V_O–2H complex near the interface of a-HfO2 on a-InGa3Zn2O8, within non-crystalline InGa3Zn2O8, 2.5 Å from interface no. 1 by DFT-HSE06 (remark: one site in one model; includes a wider rearrangement of the stack; not checked against measurements) → Eb (positive = bound) vs. 2 isolated interstitial H atoms 4.9 Å into a-InGa3Zn2O8, EF at the CBM of a-InGa3Zn2O8 -0.22 eV